First-principles data

We ran PBE+D3(BJ) on the neutral point defect Li(i) in cubic BaSnO3 in Pm-3m (35-atom cell, from the pure elements) (remark: doubtful: it includes the strain energy of another functional's geometry) and found that its defect formation energy is 0.27 eV.
When RbNaLi2O2 in Pmn21 is calculated with GGA-PBE, the calculated minimum direct energy gap is 1.681 eV.